Simulation summary

Calculations on KSbO2 (C2/c) with DD-r2SCANH with spin-orbit coupling yield a DD-r²SCANH Eg(min. direct) − Eg(fundamental) of 0.00 eV.